When Sr2CaLa2Ce3O12 in Amm2, orthorhombic is calculated with r2SCAN meta-GGA, the magnetic moment is 0.0 μB/atom.
When TiNbS in P4/nmm, tetragonal is calculated with rev-vdW-DF2, the calculated band gap is 0.0 eV.
When Ba3Ga2Ge4 in P-62m, hexagonal is calculated with r2SCAN meta-GGA, the magnetic moment is 0.0 μB/atom.
We ran HSE06 hybrid DFT on VSe in P6_3/mmc, hexagonal (remark: with a line 85% as strong at 212 cm⁻¹) and found that its frequency of the strongest infrared line in HSE06 is 260 cm⁻¹.
We ran r2SCAN meta-GGA on the (11-22) face of MgAl3 in P3m1, trigonal and found that its surface energy is 0.8 J/m2.
When Pt2HfO6 in P-31m (temperature: 300, mass of: Hf, mass: 48.0) is calculated with Boltzmann equation in r2SCAN, with Hf's mass set to 48, the mean lattice thermal conductivity at 300 K by the Boltzmann equation in r2SCAN, with one element's mass changed is 37.09 W/(m K), the lattice thermal conductivity in its best direction at 300 K by the Boltzmann equation in r2SCAN, with one element's mass changed is 42.85 W/(m K), the lattice thermal conductivity in its worst direction at 300 K by the Boltzmann equation in r2SCAN, with one element's mass changed is 25.56 W/(m K), the ratio of the best direction's lattice thermal conductivity to the worst's at 300 K by the Boltzmann equation in r2SCAN, with one element's mass changed is 1.68, the mean lattice thermal conductivity with one isotope of each element at 300 K by the Boltzmann equation in r2SCAN, with one element's mass changed is 37.48 W/(m K) and the mean width of the phonons, as a share of their frequency, at 300 K by the Boltzmann equation in r2SCAN, with one element's mass changed is 0.60 %.
We ran r2SCAN meta-GGA on CaLuHf2N4 in Imma, orthorhombic and found that its resistivity times mean free path is 18.2 10⁻¹⁶ Ω m², its resistivity times mean free path, along the best axis is 17.4 10⁻¹⁶ Ω m², its resistivity times mean free path, along the worst axis is 19.8 10⁻¹⁶ Ω m² and its spin polarisation of the current, negative for the minority spin is 0.00 %.
When Tc7Ir in P-6m2, hexagonal is calculated with r2SCAN meta-GGA, the reflectance at 58.4 nm by TDDFT is 39.4 %, the reflectance at 30.4 nm by TDDFT is 0.67 %, the depth of absorption at 58.4 nm by TDDFT is 4.1 nm and the depth of absorption at 30.4 nm by TDDFT is 14.7 nm.
We ran r2SCAN+rVV10 on the (010) surface of BeSiN2 in Pmc21 and found that its surface energy is 1.6 J/m2.
We ran r2SCAN+rVV10 on NaLi5P2 in P4/mmm, tetragonal and found that its formation energy is -0.7 eV/atom.
We ran AMSET (on r2SCAN's bands) on KSiB3 in R-3m, rhombohedral (wavelength: 378, thickness: 2000, diameter: 50, bias: 3, gap: HSE06, bands: semilocal) and found that its mobility of electrons in the photodiode is 245.1 cm²/(V s) and its mobility of holes in the photodiode is 149.5 cm²/(V s).
We ran r2SCAN meta-GGA on Li2UON2 in P4/mmm, tetragonal and found that its formation energy is -1.6 eV/atom.
We ran Boltzmann equation in r2SCAN+U, with Pb's mass set to 137.3 on PbCu2O2 in C2/c, monoclinic (temperature: 300, mass of: Pb, mass: 137.3) and found that its share of the lattice thermal conductivity that is tunnelling between modes at 300 K by the Boltzmann equation in r2SCAN+U, with one element's mass changed is 6.09 %, its share of the heat-carrying phonons' scattering that is by four-phonon collisions at 300 K by the Boltzmann equation in r2SCAN+U, with one element's mass changed is 22.5 %, its free path beyond which half of the heat is carried at 300 K by the Boltzmann equation in r2SCAN+U, with one element's mass changed is 14.1 nm, its lattice thermal conductivity along a at 300 K by the Boltzmann equation in r2SCAN+U, with one element's mass changed is 3.59 W/(m K), its lattice thermal conductivity along b at 300 K by the Boltzmann equation in r2SCAN+U, with one element's mass changed is 2.61 W/(m K) and its lattice thermal conductivity along c at 300 K by the Boltzmann equation in r2SCAN+U, with one element's mass changed is 2.77 W/(m K).
When KI in P6_3/mmc, hexagonal is calculated with r2SCAN meta-GGA, the magnetic moment is 0.0 μB/atom.
We ran G0W0 with spin-orbit coupling on Cd2TeS in P-4m2, tetragonal and found that its calculated band gap is 1.4 eV.
When CaTa3ON5 in Cmcm, orthorhombic is calculated with HSE06 hybrid DFT, the calculated band gap is 1.8 eV.
We ran r2SCAN+U on the (20-1) face of LuCu6Ta7O22 in C2, monoclinic (remark: may be polar) and found that its surface energy is 1.0 J/m2.
We ran r2SCAN, quasi-harmonic to first order on FeAlN2 in P-4m2 and found that its mean Grüneisen parameter at 300 K by r2SCAN is 0.55 and its thermal pressure coefficient at 300 K by r2SCAN is 1.43 MPa/K.
We ran AMSET without the carriers' screening of phonons (r2SCAN's bands fitted to HSE06's, with spin-orbit coupling) on NaInSn3Ge2 in P21212 (temperature: 300, bands: hse06, carriers: electrons, doping: 19) and found that its Seebeck coefficient with 10¹⁹ electrons per cm³ at 300 K by AMSET is -167 μV/K.
When TiGe3 in Pm-3m, cubic (start: r²SCAN) is calculated with G0W0@r2SCAN, the lifetime of electrons at 2 eV by G0W0 is 1.9 fs, the inelastic mean free path of electrons at 2 eV by G0W0 is 1.3 nm, the lifetime of holes at 2 eV by G0W0 is 7.6 fs, the inelastic mean free path of holes at 2 eV by G0W0 is 7.4 nm and the inelastic mean free path of electrons at 5 eV by G0W0 is 1.2 nm.
When La6MgIn in Fm-3m, cubic (spin-orbit: if heavy) is calculated with linear response in r2SCAN, the electron-phonon coupling λ is 1.87.
We ran r2SCAN meta-GGA on MoTeO6 in R-3 (remark: without LO-TO splitting) and found that its highest zone-center phonon is 935 cm-1.
When Ca4Ta3NbN8 in R-3m, rhombohedral is calculated with anisotropic Eliashberg theory in r2SCAN, the superconducting temperature by anisotropic Eliashberg theory in r2SCAN is 18.0 K.
We ran r2SCAN+rVV10 on the (010) face of KSbSe2 in Cc, monoclinic and found that its ionization potential is 4.9 eV.